First-principles data

monoclinic CaTiF6(100) slab (space group C2/m, no. 12), 12.3 Å film by HSEsol -> calculated energy band gap 6.76 eV
SrNi4In2 (space group I4/mcm), (101) surface, 13.8 Å film by HSE06 -> density of states within about 0.2 eV of the Fermi energy 0.528 states/eV per atom
Mg2GaGe (space group P21/m), (010) surface, 6.0 Å film by AM05 -> density of states within about 0.2 eV of the Fermi energy 0.311 states/eV per atom
monoclinic HfTi2Ni2Si3 (space group Pm, no. 6), Mn dopant on a Ni site (5-fold site), 1 in 8 by LDA (remark: doubtful: it includes the strain energy of another functional's geometry) -> substitution energy -0.08 eV
Ca2Al2O5 (space group Ima2), Ta substituting for Ca, 1 in 8 by MACE-MPA-0+D3(BJ) (machine-learned potential) -> substitution energy 6.64 eV
monoclinic Mo6MnFeAl4C4 (space group Cm, no. 8) by PET-OMat-S (machine-learned potential) -> G_Hill 89.16 GPa, polycrystalline Young's modulus (Hill) 229.0 GPa, Γ-point frequency of the computational cell's topmost phonon branch 670.5 1/cm, ΔH_mix relative to Mo3MnAl2C2 (P3m1) and Mo3FeAl2C2 (P3m1) 2.524 meV atom⁻¹, Poisson's ratio (Voigt–Reuss–Hill average) 0.284, speed of sound (longitudinal, polycrystalline) 6.566 km s⁻¹
monoclinic ordered Si2.5Sn1.5C (space group Cm, no. 8), neutral missing Si atom (next to 3 C), 30-atom cell by PBEsol -> density of states within about 0.4 eV of the Fermi energy 0.285 states/eV per atom
monoclinic BaV2O6(010) slab (space group P21/c, no. 14), 5.3 Å film by r2SCAN -> electron affinity χ 3.65 eV